First-principles data

At the HSE12s level, A15 V3Ge (Pm-3n) (-1.5% uniaxial strain along [001], other dimensions held) shows a lowest optical phonon at the zone centre (negative if imaginary) of 112.8 cm⁻¹.
At the r²SCAN level, Ca₃YLu₂Ni₆ (Cmmm) (on the lattice of Ca3YLu2Rh6) shows a mean distance to the nearest neighbour of 2.838 Å and a mean distance from the Ni site to its 14 nearest neighbours of 3.128 Å.
At the r²SCAN level, Ag₂PdSn (P4/mmm) shows a theoretical band gap of 0.00 eV.
At the DFT-LDA level, beta-SiC (+2.25% shear strain between [110] and [001]) shows an energy relative to the unstrained cell of 4.080 meV/atom and a shear stress of 5.665 GPa.
At the GGA-PBEsol level, HfZrPt₂Ga₄ (Amm2) shows a formation energy of -0.79 eV/atom.
According to GGA-PBEsol, Ga₃Al₂P₄Sb (R3m) has a formation energy of -0.37 eV/atom.
According to r²SCAN, GaAl₂B₂As₅ (R3m) has a volume of 19.1 Å³/atom.
According to r²SCAN, C₂HgN₂S₂ (P2₁/c) (remark: doubtful: it includes the strain energy of another functional's geometry) has a formation energy of 0.26 eV/atom. Experiment gives C2HgN2S2 (C2/m) a formation enthalpy of 200.8 kJ/mol (298.15 K).